Simulation summary

LiScSi2O6 clinopyroxene (C2/c, No. 15) by DFT-r2SCAN → volumetric mass density 3.07 g/cc, signed distance to the hull of all other phases (positive above) -5 meV/atom, E_coh per atom 6.37 eV/atom